Simulation summary

Q: What does r2SCAN+rVV10 give for a H(i) center in tetragonal BeMgTe2 [I-42d]?
A: The single-atom hydrogen binding energy in the host is -1.68 eV, the effective volume of one added hydrogen atom is 4.5 Å3 and the change in total magnetization of the cell upon insertion of one H atom is 0.00 μB.

Q: What does r2SCAN give for trigonal NiTe2Zr [P3m1]?
A: The shear modulus G is 39 GPa and the Young's modulus is 102 GPa.

Q: What does r2SCAN give for hexagonal C3PbScTaZr2 [P63mc]?
A: The calculated electronic band gap is 0.00 eV.

Q: What does r2SCAN give for triclinic CaGe2Li4Mg2N6 [P-1]?
A: The shear modulus G is 70 GPa and the Young's modulus is 161 GPa.

Task: estimate the r2SCAN result for orthorhombic Ag2CuTi [Pmmn].
Answer: density ρ 8.72 g cm⁻³, energy relative to the most stable decomposition products 155 meV per atom, E_coh 3.50 eV/atom and Fermi-level density of states 0.39 per eV per atom

Q: What does a calculation of Ce³⁺'s light (r2SCAN+U ΔSCF and a learned potential's force constants) give for trigonal BaF2SSr [P3m1]?
A: The bandwidth of each component of the Ce³⁺ emission doublet at 300 K is 244 meV.

Task: estimate the r2SCAN result for orthorhombic Al2As3In [Cmc21].
Answer: E_f -0.54 eV/atom

Q: What does r2SCAN give for the orthorhombic B3HfSc(010) surface [Cmcm]?
A: The work function φ is 3.48 eV.